DFT results

crystal, system, functional, remark, result
"surface step Al(CH3CH(CH2)CH3)3* + CuI* → Al(CH3CH(CH2)CH3)3I* + Cu* at θ-CuAl2 (101), Al/Cu termination", -, harmonic transition-state theory on optB88-vdW//rev-vdW-DF2, "the same calculation in rev-vdW-DF2 missed its lab check on barriers; only an estimate, as no saddle converged", "base-10 logarithm of the per-site forward rate constant in s⁻¹ at 200 °C and unit coverages 8.7; base-10 logarithm of the per-site forward rate constant in s⁻¹ at 300 °C and unit coverages 9.3; base-10 logarithm of the per-site forward rate constant in s⁻¹ at 400 °C and unit coverages 9.8; 300 °C reverse rate constant per site at unit coverages, log10(k/s⁻¹) 11.3"
amorphous InGaZnO4 of low density (4.75 g/cm³), "H atom (neighbours Ga at 1.57 Å (which has 3 O); nearest O at 2.56 and 2.71 Å) at an O vacancy holding one H (charge -1; as H on metal; the missing O was bonded to 2 In, 1 Ga and 1 Zn; nearest metals In at 1.7 Å, Ga at 2.0 Å, In at 2.4 Å, Zn at 2.7 Å and Zn at 3.4 Å)", r²SCAN, "such values missed their lab check, which had only other elements; a learned potential made the glass; it may ionize in a larger cell; metals trap two of the electrons, and in HSE06 such forms are almost never as stable as charge +1", ²H C_Q 0.067 MHz; asymmetry parameter of the nuclear quadrupole interaction 0.10
w-aluminum nitride, "pair made of a boron substitutional on aluminum and an yttrium substitutional on aluminum, charge -1, spin 1/2, about Cs symmetry", HSE06, -, total aluminum spin population 0.27 electrons; total boron spin population 0.43 electrons; total nitrogen spin population 0.27 electrons; total yttrium spin population 0.02 electrons
"Tl-doped SiGe (F-43m, 3.7×10²⁰ cm⁻³, 1.56% of Si sites substituted)", "ordered alloy, periodic array of neutral dopants, at the undoped r2SCAN lattice, no spin-orbit coupling", r²SCAN, not checked against measurements, Fermi level position below the valence band maximum of the undoped host at the same hole concentration with a jellium background 0.190 eV